First-principles data

Li3MgRu4Zn4 (Cm) | PET-OMat-S (machine-learned potential) | formation enthalpy 0.02 eV atom⁻¹